DFT results

## beta-Si3N4 (P6_3/m), palladium-for-silicon substitution (Pd_Si), charge -3, spin 1/2, about C1 symmetry, nucleus: Pd with 4 N at 2.01 to 2.26 Å and 1 Si at 2.41 Å, part of the defect and with the most spin
PBEsol on HSE06 geometries results
remark: transition-metal guests' couplings missed their lab check; the orbital term is left out, and may be large
isotropic ¹⁰⁵Pd hyperfine coupling a: -59.5 MHz
axial ¹⁰⁵Pd hyperfine coupling b (A∥ = a + 2b): 27.4 MHz

## GaAs, palladium-for-gallium substitution (Pd_Ga), charge -1, spin 1, about C3v symmetry, nucleus: Pd with 4 As at 2.44 to 2.46 Å, part of the defect and with the most spin
DD-PBE0 on HSE06 geometries results
remark: transition-metal guests' couplings missed their lab check; the ground state is unsure; sensitive to the k-mesh; the orbital term is left out, and may be large
isotropic ¹⁰⁵Pd hyperfine coupling a: 22.1 MHz
axial ¹⁰⁵Pd hyperfine coupling b (A∥ = a + 2b): 9.52 MHz